DFT-r2SCAN predicts that Fe<sub>3</sub>Ni (space group Immm) (at a pressure of 2 GPa) has a magnetic moment per atom of 2.28 μB/atom.

DFT-PBEsol gives Fe<sub>2</sub>C (space group I4/mcm) (at a pressure of 4 GPa) a magnetic moment per atom of 1.03 μB/atom. Experiment gives Fe2C (ε) at ambient pressure a saturation moment per atom of 1.15 μB.

DFT-HSE06 predicts that BaCo2Ge (space group P63/mmc) (at 3 GPa) (remark: doubtful) has a magnetic moment per atom of 0.91 μB/atom.

DFT-r2SCAN predicts that Co<sub>4</sub>Au<sub>5</sub> (space group I4/mmm) has a magnetic moment per atom of 0.86 μB/atom.

DFT (LDA) predicts that Cr<sub>4</sub>MoN<sub>3</sub> (space group P6<sub>3</sub>/mmc) has a magnetic moment per atom of 0.00 μB/atom.

DFT-PBEsol gives RbFeCl3 (space group Pm-3m) (+0.75% uniaxial strain parallel to [001]) a magnetic moment per atom of 0.00 μB/atom.

DFT-PBEsol predicts that CrN (space group I4/mmm) (-2% [100] uniaxial strain) has a magnetic moment per atom of 0.00 μB/atom.

r2SCAN+SOC gives PrNiSi (space group P4/nmm) (remark: 4f moments left out) a magnetic moment per atom of 0.01 μB/atom.